Ti2In intermetallic (space group I4/mmm, no. 139) | PET-OMat-S (machine-learned potential) | atomic volume 19 A^3/atom
Pb2CdSSe2 (space group C2, no. 5) | PET-OMAD-S (machine-learned potential) | atomic volume 25 A^3/atom
GaB3N4 (space group P-43m) | PBEsol+D3 | atomic volume 7 A^3/atom
IrSbP (space group P21/c) | PET-OMat-S+D3(BJ) (machine-learned potential) | atomic volume 18 A^3/atom
ZrTiPd intermetallic (space group I4mm, no. 107) | PBEsol | atomic volume 17 A^3/atom
cerium manganese iron germanide CeMnFeGe2 (space group I-4m2, no. 119) | PET-OMat-S (machine-learned potential) | atomic volume 17 A^3/atom
NbCrMo (space group Imma) | HSE06 | atomic volume 15 A^3/atom
Rh2Co3Ru (space group P-1) | SevenNet-l3i5 (machine-learned potential) (remark: doubtful: it relaxed to a cell whose proportions differ from the given one's by over 8%) | atomic volume 13 A^3/atom
vanadium tantalum niobium carbide VTaNbC3 (space group I4mm, no. 107) | r²SCAN | atomic volume 11 A^3/atom
scandium manganese lead silicide Sc2Mn2PbSi (space group Imma, no. 74) | r2SCAN+rVV10 | atomic volume 19 A^3/atom
vanadium tin sulfide VSnS4 (space group C2/m, no. 12) | rVV10 | atomic volume 21 A^3/atom
In5GaP2Sb4 (space group Cm, no. 8) | PBEsol | atomic volume 30 A^3/atom